DFT results

Calculations on VRe4C3 (space group P-6m2) with r2SCAN yield an atomic volume of 10.9 Å^3/atom.
Calculations on trigonal Sc2Ga4O9 (space group P-3c1) with HSE06 yield a calculated band gap of 5.53 eV.